Within optB88-vdW//rev-vdW-DF2, the splitting of an adsorbed C2H4 molecule into 2 CH2 adspecies on Rh(211) (remark: the same calculation in rev-vdW-DF2 missed its lab check) is found to have a forward barrier Ea,fwd, referenced to the adsorbed reactant of 1.12 eV and a saddle-point energy with respect to the gaseous reactant of -0.44 eV. Within transition-state theory on optB88-vdW//r2SCAN+rVV10, TiCl4 adsorbed on a full inhibitor layer of aniline (bound by aniline + OH* → C6H6N* + H2O; 2.7 per nm²) on amorphous TiO2 surface with an OH density of 4.1 nm⁻² (supercell area of 1.46 nm²) (remark: not checked against measurements; one patch of a glass that a learned potential made; with estimated vibrations) is found to have a kB T² d ln k_des/dT for molecular desorption at 250 °C of 1.87 eV, a common logarithm of k_des in s⁻¹ for the molecularly adsorbed species leaving intact at 150 °C of -6.0, a common logarithm of k_des in s⁻¹ for the molecularly adsorbed species leaving intact at 250 °C of -1.7 and a common logarithm of k_des in s⁻¹ for the molecularly adsorbed species leaving intact at 350 °C of 1.2. the gas-phase dissociative ionization e⁻ + BMe(NMe2)2 → B(NMe2)2⁺ + CH3 + 2 e⁻ was studied in ωB97M-V//ωB97X-D3(BJ) (remark: not checked against measurements), where its thermodynamic energy threshold E_thr at 0 K equals 9.18 eV. Mn migration by the interstitial mechanism in beta-Ga2O3 in C2/m (path: the lowest for long-range travel along one line, charge +3) was studied in DFT (PBEsol) (remark: a rival form or path lies close; not checked against measurements), where its activation volume for migration (positive when the barrier increases with pressure) equals -1.2 Å^3. Si/Ti-terminated TiSi(210) with one Ti atom 5.1 Å below the surface replaced by Al (axes b < c < a) was studied in r2SCAN+rVV10 on rescaled rev-vdW-DF2 geometries (remark: the same calculation in rev-vdW-DF2 missed its lab check on pure metals), where its substitutional formation energy E_form (Al supplied by solid aluminum, Ti removed to solid titanium) equals 2.90 eV. Within r2SCAN meta-GGA, an In atom (bonded to 5 O and 1 H; to 5 O without the defect; 2.44 Å from the defect) at interstitial H (charge -1; as H on metal; nearest metals Ga at 1.7 Å, In at 2.1 Å, In at 2.4 Å, Zn at 2.8 Å and In at 3.0 Å) in amorphous phase of In-Ga-Zn-O with 1:2:1 cation stoichiometry (remark: such values missed their lab check, which had only other elements; a learned potential made the glass; usually not the lowest form at this charge; includes a lasting rearrangement of the glass) is found to have a ¹¹⁵In quadrupolar coupling constant C_Q of 231 MHz and a η (EFG) of 0.51. pseudomorphic Mo on Re(0001) was studied in RPBE (remark: the same calculation in r2SCAN+rVV10 missed its lab check on wetting), where its energy cost per film atom of growing monolayer 1 from strain-free bulk metal (negative when wetting is favoured) equals 0.28 eV, its film growth energy per atom for monolayer 2, referenced to the relaxed bulk metal equals 0.32 eV, its film growth energy per atom for monolayer 3, referenced to the relaxed bulk metal equals 0.36 eV, its difference in surface energy between the 1 ML-covered and clean substrate, film atoms referenced to the bulk metal equals 0.66 J/m^2, its mean adatom binding energy in the first ML, gas-phase atom reference (positive = bound) equals 5.38 eV and its energy change per atom on swapping the first monolayer with the substrate's outermost layer equals 0.25 eV. Within r2SCAN meta-GGA, an O atom (bonded to 3 In and 1 Ga at 1.95 to 2.29 Å) in InGaZnO4 quenched into the amorphous state at 270 K ps⁻¹ (pristine, quenched model 3) (remark: such values missed their lab check; a learned potential made the glass) is found to have a C_Q(¹⁷O) of -2.49 MHz and a η (EFG) of 0.68. SiBr2I adsorbed on Si-terminated ZrSi2(021) (axes c < a < b) was studied in optB88-vdW//rev-vdW-DF2 (remark: the same calculation in rev-vdW-DF2 missed its lab check), where its reaction energy of formation from gaseous HBr, SiH4, HI and H2 equals -3.61 eV. The reaction Mo(MeCp)(CO)2(NO) → Mo(MeCp)(CO)(NO)* + CO (Mo(MeCp)(CO)2(NO) = dicarbonyl(methylcyclopentadienyl)(nitrosyl)molybdenum) at a full inhibitor layer of aniline (bound by aniline + OH* → C6H6N* + H2O; 4.5 per nm²), less one molecule per cell, on amorphous Al2O3 with 7.2 OH per nm² (1.11 nm² cell) was studied in optB88-vdW//r2SCAN+rVV10 (remark: not checked against measurements; a higher saddle may lie on the way; from a constrained structure, not a true saddle; one patch of a glass that a learned potential made; the constraint may raise the top; the slab has a lower form; the true top may be higher), where its TS energy relative to separated reactants equals 2.91 eV, its surface reaction barrier starting from the adsorbed state equals 3.74 eV and its increase in TS energy caused by the inhibitor, relative to the uninhibited surface, each at its best site equals 2.88 eV. Within DD-PBE0, H interstitial in amorphous In-Ga-O (In:Ga = 3:1) (Fermi energy at EC, chemical potential set by ½H2) (remark: a learned potential made the glass; not checked against measurements) is found to have a standard deviation of the defect formation energy across sites (q = +1) of 0.19 eV. orthorhombic Rh5Sr2B4 in Fmmm (crystal structure from r²SCAN, cell edges a, b, c in order of increasing length) was studied in r2SCAN + Boltzmann transport with a constant relaxation time (remark: this method missed its lab check on Hall coefficients for a constant mean free path), where its ordinary Hall coefficient R0 at 295 K in a weak field parallel to a (negative for electron-like carriers) equals 3.71 ×10⁻¹⁰ m³/C, its 295 K ordinary Hall coeff. (low field, B along b, − for electrons, + for holes) equals 7.19 ×10⁻¹⁰ m³/C, its weak-field ordinary Hall constant at 295 K for a c-axis field (positive if hole-like) equals 7.30 ×10⁻¹⁰ m³/C and its direction-averaged ordinary low-field Hall coefficient RH at 295 K (negative for electrons) equals 6.07 ×10⁻¹⁰ m³/C.